Computed values

[RPBE] (001)-oriented HfSiAs surface (P4/nmm): barrier to splitting gaseous H2O in RPBE = 0.96 eV, transition-state energy for splitting H2O in RPBE = 0.96 eV, energy of H2O's fragments side by side in RPBE = 0.58 eV